First-principles data

| Compound | Symmetry | Theory | Reuss bulk modulus K_R at 300 K (r2SCAN) [GPa] |
|---|---|---|---|
| CaLaAu2Ge2 | P-3m1 | r2SCAN, Reuss's bound at 300 K | 62 |
| ThFe4P12 | #204 | r2SCAN, Reuss's bound at 300 K | 165.4 |
| Dy4Ir7Sn6 | Im-3m | r2SCAN, Reuss's bound at 300 K | 147.6 |
| Cs2GeF6 | Fm-3m | r2SCAN+rVV10, Reuss's bound at 300 K | 17 |